hydrodresserite (BaAl2(CO3)2(OH)4·3H2O): theory against experiment

Density: calculated: r²SCAN+rVV10 2.93 g/cm³ | experiment: 2.81 g/cm³ (hydrodresserite, calculated from X-ray cell)